Calculated properties

crystal & space group & theory & density of states within about 0.2 eV of the Fermi energy [states/eV per atom] & average Fermi velocity [10⁵ m/s] & spin polarisation near the Fermi level [%] & arithmetic mean of the Voigt and Reuss shear moduli [GPa] & E$_{VRH}$ [GPa] & elastic stiffness coefficient c$_{11}$ [GPa] \\
\hline
MoCoSi & F-43m, #216 & PBEsol & 1.416 & 1.844 & 29.18 & 89.81 & 237.6 & 342.7 \\